DFT results

When Cu4Ge (I4/m) is calculated with r2SCAN meta-GGA, the DOS within ~0.4 eV of EF is 0.252 states/eV per atom.
We ran r²SCAN+rVV10 on In5CoLa (P4/mmm) and found that its DOS within ~0.4 eV of EF is 0.431 states/eV per atom.